{"formula": "K₃Rb₃H₄Br₂", "sg": "#5", "xc": "vdW-DF2", "theoretical Eg^dir [eV]": 3.612}